Simulation summary

zircon (ZrSiO4), tungsten interstitial (W_i) by r²SCAN => Q_Bader(W), q = +4 2.38 e
ZnMgO2 (No. 26), tungsten on the magnesium site (WMg), alloy with an ordered atomic arrangement by r²SCAN => Q_Bader(W), q = +4 2.99 e, Q_Bader(W), q = +3 2.63 e, Q_Bader(W), q = +2 2.27 e, Q_Bader(W), q = +1 1.85 e
AlInP2 (No. 115), tungsten on the aluminum site (WAl) by r²SCAN => Q_Bader(W), q = +2 1.24 e, Q_Bader(W), q = +1 1.17 e, Q_Bader(W), q = -1 0.90 e
ZnMgSe2 (No. 115), tungsten on the zinc site (WZn), alloy with an ordered atomic arrangement by r²SCAN+rVV10 => Q_Bader(W), q = +2 1.38 e, Q_Bader(W), q = 0 0.89 e, Q_Bader(W), q = -1 0.48 e